Simulation summary

a free-standing (011) film of 8 cation layers cut from polar orthorhombic (Pca21) ZrO2, polar axis c, at +1.5% biaxial strain, bare, faces named by its polarization as cut by r2SCAN+rVV10 (remark: not checked against measurements; the film left that phase as it relaxed, and what it became depends on the search) => effective coordination number in cation layer 7, counted from the positively polarized surface 6.3, effective coordination number in cation layer 8, counted from the positively polarized surface 5.5